formula  symmetry  functional  B0 [GPa]
CuRhYLa  F-43m  PET-OMAD-S (machine-learned potential)  82
Ru₅Mn  P2/m  PET-OMat-S (machine-learned potential)  204
Pd₂Rh₇Ni  C2  MACE-MPA-0 (machine-learned potential)  235
InPdTi  P-62m  GGA-PBEsol  131
ordered Mg₀.₅Hg₀.₅S  Cm  r²SCAN  52
ordered ScTe₀.₇₅Se₀.₂₅  Pm-3m  PET-OMat-S (machine-learned potential)  64
Al₂InVSr₂S₈  P-42m  HISS  38
Mg₄Ra₄SbP₃H₄  P3m1  PET-MAD-S 1.6 (machine-learned potential)  40
Cd2Si2Sb3As  C2  r²SCAN  55
La₄SbSe₂S  Fmmm  PET-MAD-S 1.6 (machine-learned potential)  66
NbAgSe₃  Cmcm  GGA-PBEsol  80
Y₂Sb  P4/nmm  PET-MAD-S 1.6 (machine-learned potential)  59
CoMnBaP₂  I-4m2  GGA-PBEsol  97
GaCu₄Te₅  R3m  GGA-PBEsol  61
ordered TaW₀.₅Mo₁.₅N₂  P4mm  MACE-MPA-0 (machine-learned potential)  312
Pd₄InSb₃  Imm2  GGA-PBEsol  122
TlRbI₂  R3m  MACE-MPA-0 (machine-learned potential)  12
PtSc₆Te₂  P-62m  GGA-PBEsol  83
TiLaSb₂  P4/nmm  GGA-PBEsol  76
Sc₂Te₃  P2₁/m  GGA-PBEsol  35
SiTe  Cmc2₁  DFT-LDA  33
Mg7CdSi4  P-43m  PET-OMAD-S (machine-learned potential)  53
MoTa₃AsP₃  Amm2  HSE  216
InY₂N  Cmcm  GGA-PBEsol  92